Calculated properties

1. insertion reaction In(CH₃)₃ + GeH₂ → In(GeH₂CH₃)(CH₃)₂ in the gas phase: ωB97X-D3(BJ) In Hirshfeld charge (product) 0.50 e, Ge Hirshfeld charge (product) 0.11 e